DFT results

A C atom (bonded to 3 H and C; one of 9 alike) of intact adsorbed Ga(tBu)3 on α-cristobalite SiO2(101) slab with single (Q3) silanols at a coverage of 4.9 nm⁻² (coverage 0.61 per nm²) was studied in PBEsol ΔSCF on r2SCAN+rVV10 geometries (remark: not checked against measurements), where its core-level C 1s binding-energy shift (relative to C bonded to 3 H and C in gaseous Ga(tBu)3, a mean over 9 such atoms) equals -0.68 eV.
Within RPBE on r2SCAN geometries, a recoiling As atom in InGaAs2 (CuAu-ordered zinc blende structure, bonded to 2 Ga and 2 In, 144-atom cell at 0 K, kicked about 3° off [-1-1-1], 2° from pointing at a bonded neighbour, on a line that passes 0.1 Å from the In atom 2.6 Å ahead, one trajectory after a recoil of 11.9 eV) (remark: not checked against measurements) is found to have a potential energy over the perfect crystal's (at the trajectory's highest frame) of 8.69 eV.
Sc diffusion via vacancies in TaC (tantalum carbide) in No. 225 (on Ta's site, paired with a vacancy of Ta) was studied in RPBE on r2SCAN geometries (remark: the same calculation in r2SCAN missed its lab check; a saddle isn't fully relaxed), where its activation energy of diffusion at a fixed vacancy concentration equals 5.53 eV.
Within r2SCAN with half a core hole, an O atom (neighbours In at 2.08 Å (which has 6 O), In at 2.16 Å (6 O), In at 2.18 Å (6 O)) in amorphous indium gallium zinc oxide with an atomic ratio of In:Ga:Zn = 2:3:1 (defect-free, quenched sample 1, 1 eV broadening, energy scale calibrated to ZnO's measured peak) (remark: such values missed their lab check; a learned potential made the glass) is found to have an onset of the O K-edge absorption (where the cross-section reaches 0.25 Mb) of 531.01 eV, a centroid of the O K-edge absorption (over 528 to 548 eV) of 537.99 eV, a peak energy of the O K-edge absorption (1st of 2 peaks) of 533.5 eV and a peak energy of the O K-edge absorption (2nd of 2 peaks) of 536.8 eV.